ordered InP0.375Sb0.625 (Cm, no. 8), Cm order with 42% unlike pairs | vdW-DF-C09 (remark: doubtful: it includes the strain energy of another functional's geometry) | configurational energy relative to the ordered Cm structure containing 54% unlike pairs: 4.359 meV per atom